Calculated properties

1. Ag2Ba (I4_1/amd): r²SCAN mean Bader basin volume (Ba) 29.8 Å³, mean Bader basin volume (Ag) 30.5 Å³
2. PdPtAl (Pnma): r²SCAN mean Bader basin volume (Pd) 17.5 Å³, mean Bader basin volume (Pt) 20.5 Å³, mean Bader basin volume (Al) 5.3 Å³
3. Br2Cs2I4Tc (C2/m): r²SCAN+rVV10 mean Bader basin volume (Cs) 38.1 Å³, mean Bader basin volume (Tc) 15.3 Å³, mean Bader basin volume (I) 46.3 Å³, mean Bader basin volume (Br) 36.7 Å³
4. Cs2S2Sn (P2_1/c): r²SCAN+rVV10 mean Bader basin volume (Cs) 39.2 Å³, mean Bader basin volume (Sn) 31.2 Å³, mean Bader basin volume (S) 37.2 Å³
5. RuY3Zn8 (R3m): r²SCAN mean Bader basin volume (Y) 15.8 Å³, mean Bader basin volume (Ru) 22.4 Å³, mean Bader basin volume (Zn) 17.1 Å³
6. Al9CaPt (P6_3/mmc): r²SCAN mean Bader basin volume (Ca) 15.5 Å³, mean Bader basin volume (Pt) 37.9 Å³, mean Bader basin volume (Al) 16.6 Å³
7. CsF8K2U (I4/mmm): r²SCAN+U mean Bader basin volume (Cs) 34.5 Å³, mean Bader basin volume (K) 19.6 Å³, mean Bader basin volume (U) 14.5 Å³, mean Bader basin volume (F) 15.7 Å³
8. AsLiTe2 (Cc): r²SCAN+rVV10 mean Bader basin volume (Li) 4.1 Å³, mean Bader basin volume (As) 23.1 Å³, mean Bader basin volume (Te) 39.9 Å³
9. Ga2InZn2 (I4/mmm): r²SCAN mean Bader basin volume (Zn) 16.6 Å³, mean Bader basin volume (In) 23.2 Å³, mean Bader basin volume (Ga) 18.0 Å³
10. La2Ru2Sn (C2/c): r²SCAN mean Bader basin volume (La) 22.6 Å³, mean Bader basin volume (Ru) 23.7 Å³, mean Bader basin volume (Sn) 26.1 Å³
11. Ba4LuIr3O12 (R-3m): r²SCAN mean Bader basin volume (Ba) 22.7 Å³, mean Bader basin volume (Lu) 11.1 Å³, mean Bader basin volume (Ir) 11.4 Å³, mean Bader basin volume (O) 12.7 Å³
12. EuCuCmTe3 (Cmcm): r²SCAN+rVV10 mean Bader basin volume (Eu) 22.1 Å³, mean Bader basin volume (Cu) 16.1 Å³, mean Bader basin volume (Cm) 21.1 Å³, mean Bader basin volume (Te) 38.9 Å³
13. Ba2MgPt4Zn3 (P-4m2): r²SCAN mean Bader basin volume (Ba) 24.2 Å³, mean Bader basin volume (Mg) 6.6 Å³, mean Bader basin volume (Pt) 27.7 Å³, mean Bader basin volume (Zn) 14.7 Å³
14. MoNbTiV (F-43m): r²SCAN mean Bader basin volume (Ti) 11.1 Å³, mean Bader basin volume (Nb) 17.6 Å³, mean Bader basin volume (V) 14.0 Å³, mean Bader basin volume (Mo) 22.2 Å³
15. Se6Sn2Tl3U (C2/m): r²SCAN+rVV10 mean Bader basin volume (Tl) 31.0 Å³, mean Bader basin volume (U) 20.1 Å³, mean Bader basin volume (Sn) 23.6 Å³, mean Bader basin volume (Se) 31.8 Å³
16. BaIrN (P4_2/mmc): r²SCAN mean Bader basin volume (Ba) 23.9 Å³, mean Bader basin volume (Ir) 26.0 Å³, mean Bader basin volume (N) 12.3 Å³